{"compound": "SrGaSi", "space_group": "Pmmm, #47", "method": "hybrid DFT (HSE06)", "formation energy [eV/atom]": -0.48}
{"compound": "La2Ni2Al", "space_group": "Immm, #71", "method": "DFT (r2SCAN)", "formation energy [eV/atom]": -0.40}
{"compound": "Ba4CuAu3", "space_group": "P-6m2", "method": "hybrid DFT (HSE06)", "formation energy [eV/atom]": -0.50}
{"compound": "NaBaSeF", "space_group": "P4/nmm, #129", "method": "DFT (LDA)", "remark": "doubtful: it includes the strain energy of another functional's geometry", "formation energy [eV/atom]": -2.44}
{"compound": "Ti3Cu", "space_group": "I4/mmm, #139", "method": "rev-vdW-DF2", "formation energy [eV/atom]": -0.01}
{"compound": "Na3AuI2", "space_group": "I4/mmm, #139", "method": "hybrid DFT (HSE06)", "formation energy [eV/atom]": -0.99}
{"compound": "CsKBiF6", "space_group": "P3m1", "method": "DFT (LDA)", "formation energy [eV/atom]": -2.64}
{"compound": "Sr2PdPtGe6", "space_group": "Amm2, #38", "method": "SevenNet-l3i5 (machine-learned potential)", "formation energy [eV/atom]": -0.58}
{"compound": "Cu3V2O8", "space_group": "P-1, #2", "method": "OFR2", "remark": "doubtful: it includes the strain energy of another functional's geometry", "formation energy [eV/atom]": -1.59}
{"compound": "SrO4", "space_group": "C2/c", "method": "DFT (LDA)", "remark": "doubtful: it includes the strain energy of another functional's geometry", "formation energy [eV/atom]": -1.39}
{"compound": "La2AsBi", "space_group": "R-3m, #166", "method": "optB88-vdW", "formation energy [eV/atom]": -1.34}
{"compound": "CsBeAs", "space_group": "P-6m2, #187", "method": "DFT-PBEsol", "formation energy [eV/atom]": -0.34}
{"compound": "KRb3Sr4Bi4", "space_group": "I4mm, #107", "method": "PET-OMat-S (machine-learned potential)", "formation energy [eV/atom]": -0.66}
{"compound": "CuHg2AlSe4", "space_group": "I-42m, #121", "method": "PBEsol+D3(BJ)", "formation energy [eV/atom]": -0.32}
{"compound": "Ga3AlP3As", "space_group": "Amm2, #38", "method": "SevenNet-0 (machine-learned potential)", "formation energy [eV/atom]": -0.46}
{"compound": "LaHTe2", "space_group": "P21/m, #11", "method": "DFT (r2SCAN)", "formation energy [eV/atom]": -1.08}
{"compound": "PbGe5", "space_group": "P63mc, #186", "method": "WC", "remark": "doubtful: it includes the strain energy of another functional's geometry", "formation energy [eV/atom]": 0.16}
{"compound": "Sn2Sb2Te5", "space_group": "Cm, #8", "method": "DFT-PBEsol", "formation energy [eV/atom]": -0.16}
{"compound": "SnPb6S3Te4", "space_group": "Cm, #8", "method": "PET-MAD-S 1.6 (machine-learned potential)", "formation energy [eV/atom]": -0.53}
{"compound": "In3Ga2AsSb4", "space_group": "R3m, #160", "method": "optB88-vdW", "formation energy [eV/atom]": -0.13}
{"compound": "Ba2Bi2O7", "space_group": "Imma", "method": "vdW-DF-cx", "remark": "doubtful: it includes the strain energy of another functional's geometry", "formation energy [eV/atom]": -1.83}
{"compound": "Ni2InSn", "space_group": "Cmcm, #63", "method": "hybrid DFT (HSE06)", "remark": "doubtful: it includes the strain energy of another functional's geometry", "formation energy [eV/atom]": -0.17}
{"compound": "ordered Ta0.75Nb0.25Pd2", "space_group": "C2/m, #12", "method": "PET-MAD-S 1.6 (machine-learned potential)", "formation energy [eV/atom]": -0.45}
{"compound": "Ti3Nb3C4Si2", "space_group": "P3m1, #156", "method": "DFT (LDA)", "remark": "doubtful: it includes the strain energy of another functional's geometry", "formation energy [eV/atom]": -0.80}
{"compound": "Li2BeSi", "space_group": "F-43m, #216", "method": "DFT (r2SCAN)", "formation energy [eV/atom]": -0.19}
{"compound": "BeTe", "space_group": "Fm-3m, #225", "method": "PET-OMat-S (machine-learned potential)", "formation energy [eV/atom]": 0.13}
{"compound": "BaSrAl4O8", "space_group": "P1", "method": "hybrid DFT (HSE06)", "formation energy [eV/atom]": -3.20}
{"compound": "FeMn4Ge3", "space_group": "P4/mmm, #123", "method": "PET-OMat-S (machine-learned potential)", "formation energy [eV/atom]": 0.02}
{"compound": "ordered Mg0.5Cd0.5S", "space_group": "R-3m, #166", "method": "hybrid DFT (HSE06)", "formation energy [eV/atom]": -0.89}
{"compound": "BaCaZnP2", "space_group": "Cmc21, #36", "method": "PET-OMat-S (machine-learned potential)", "formation energy [eV/atom]": -0.98}
{"compound": "Ti2GaSb3", "space_group": "P-4m2", "method": "PET-OMAD-S (machine-learned potential)", "formation energy [eV/atom]": -0.44}
{"compound": "Be2Zn2TeSe3", "space_group": "C2, #5", "method": "SCAN", "remark": "doubtful: it includes the strain energy of another functional's geometry", "formation energy [eV/atom]": -0.74}